Computed values

r2SCAN+rVV10 predicts that the band of the antisymmetric C-H stretch of CH3 bonded to Si (4 modes per cell) at the reacting site after the step O-H* + SiMe3(NEt2) → O-SiMe2(NEt2)* + CH4 on a-SiO₂ surface at a coverage of 4.1 OH/nm² (1.5 nm² cell) (remark: one small patch, and a learned potential made the glass; the product may have lower forms) has an average length of the stretching bonds of 1.093 angstrom and a longitudinal Cartesian force constant between the bonded atoms of 30.2 eV/Å².
PBEsol predicts that the band of the C-H stretch of CH3 bonded to Al and Mo (the higher in wavenumber of 2 such; one mode per cell) at the reacting site after the step AlHMe2 → AlMe2* + H* on bare Mo(110) surface (1.1 nm² cell) (remark: the product may have lower forms) has an average length of the stretching bonds of 1.105 angstrom.
rev-vdW-DF2 gives the band of the C-C stretch of CH bonded to two C and Pt (mixed with the bend of CH bonded to two C and Pt; C-C stretch of CH3 bonded to C; the 3rd highest in wavenumber of 3 such; one mode per cell) at the reacting site after the step Pt(MeCp)Me3 → Pt(MeCp)Me2* + Me* on Ru(0001)-(2×2)-O (hcp hollow, 1/4 ML) (1.0 nm² cell) (remark: the product may have lower forms) an average length of the stretching bonds of 1.429 angstrom.
PBEsol predicts that the band of the antisymmetric Hf-N stretch of N bonded to two C and Hf (mixed with the rock of CH3 bonded to C; one mode per cell) at the reacting site after the step Si-H* + Hf(NEtMe)4 → Si-Hf(NEtMe)3* + HNEtMe on Si₀.₅Ge₀.₅(100)-(2×1):H (one H bonded to each dimer atom) (1.2 nm² cell) (remark: one random arrangement of the alloy; the product may have lower forms) has an average length of the stretching bonds of 2.006 angstrom.
PBEsol gives the band of the antisymmetric Ge-H stretch of GeH3 bonded to Ge (one mode per cell) at the reacting site after the step Ge2H6(g) → GeH3* + GeH3* (at two bonded surface atoms (bare Si and bare Ge)) on Si(110) slab with H atoms on the remaining surface sites (1.3 nm² cell) (remark: the product may have lower forms) an average length of the stretching bonds of 1.539 angstrom.
PBEsol gives the band of the symmetric N-H stretch of NH2 bonded to two Ir (2 modes per cell) at the reacting site after the step N2H4 → NH2* + NH2* (N2H4 dissociates at its N-N bond) on bare Ir(111) surface (1.0 nm² cell) (remark: the product may have lower forms) an average length of the stretching bonds of 1.027 angstrom.
PBEsol predicts that the band of the antisymmetric N-H stretch of hydrogen-bonded NH2 bonded to Hf and Si (one mode per cell) at the reacting site before the step N-HfCl3* + N2H4 → N-HfCl2(NHNH2)* + HCl (earlier: HfCl4 binds at N-H and loses Cl as HCl) on β-Si₃N₄(0001) functionalized with NH₂ at 6.0/nm² and NH at 6.0/nm² (1.5 nm² cell) has an average length of the stretching bonds of 1.034 angstrom.
PBEsol gives the band of the antisymmetric Zn-O stretch of O bonded to Hf and two Zn (one mode per cell) at the reacting site before the step O-HfCl3* + H2O → O-HfCl2(OH)* + HCl (earlier: HfCl4 binds at O-H and loses Cl as HCl) on a-InGaZnO₄ surface at a coverage of 6.9 OH/nm² (1.2 nm² cell) (remark: one small patch, and a learned potential made the glass; other bonds also changed, which the equation doesn't show) an average length of the stretching bonds of 1.965 angstrom.